{"formula": "monoclinic Cd4Zn2SeS3Te2", "sg": "C2", "case": "biaxial ε_∥ = -3%, (001) plane", "xc": "GGA-PBEsol", "remark": "without LO-TO splitting", "highest-frequency Γ mode without LO–TO splitting [cm⁻¹]": 295}
{"formula": "tetragonal Hf3VC4", "sg": "I4/mmm", "case": "lattice parameters set to Hf3TaC4 values", "xc": "r2SCAN+SOC", "density of states N(E) averaged over approximately E_F ± 0.2 eV [states/eV per atom]": 0.354}
{"formula": "rhombohedral Sn2Ge3SiN8", "sg": "R3m", "xc": "AM05", "calculated direct band gap [eV]": 1.605}
{"formula": "cubic CdHe2TiF6", "sg": "Fm-3m", "xc": "GGA-PBEsol", "remark": "without LO-TO splitting", "highest-frequency Γ mode without LO–TO splitting [cm⁻¹]": 653}